crystal & space group & case & functional & remark & average nearest-neighbor outward relaxation at the defect site [Å] & maximum change in position of a host atom [Å] \\
\hline
hexagonal Na₃Ca₃InP₄ & P6₃mc & neutral Ca monovacancy, 44-atom cell & r2SCAN & - & 0.143 & 0.321 \\
tetragonal Ag₄Br₃I & I-42m & neutral antisite Br on the I sublattice, 32-atom cell & r2SCAN & - & -0.091 & 0.106 \\
tetragonal Cr₂Ti₂NbN₅ & I4mm & neutral Ti monovacancy (site 1 of 2), 50-atom cell & r2SCAN & not the ground state & 0.098 & 0.144 \\
monoclinic Ni₂VPO₇ & Cm & neutral Ni monovacancy, 33-atom cell & HSE06 & - & 0.334 & 0.771 \\
tetragonal Ti₆ZnGa & P4/mmm & neutral Ti monovacancy (next to 2 Ga, 8 Ti and 2 Zn), 32-atom cell & r2SCAN & - & -0.027 & 0.088 \\
tetragonal La₂ScPt₄Al₃ & P-4m2 & neutral Pt monovacancy (site 1 of 3), 30-atom cell & r2SCAN & - & -0.150 & 0.172 \\
monoclinic Sn₃Ge₃Si & Cm & neutral Sn monovacancy (site 4 of 6), 42-atom cell & r2SCAN & - & -0.448 & 0.546 \\
triclinic HfTi₂VSi₈ & P1 & neutral Ti monovacancy (site 2 of 2), 36-atom cell & r2SCAN & - & -0.100 & 0.189 \\